DFT results

RPBE predicts that Co at the Σ11 (113)[1-10] symmetric tilt grain boundary in fcc Rh (1.19 solute atoms per nm²) (remark: the same calculation in r2SCAN missed its lab check) has a solute segregation energy from its most stable site in bulk Rh to the most favourable segregation site (negative for exothermic segregation) of -0.08 eV.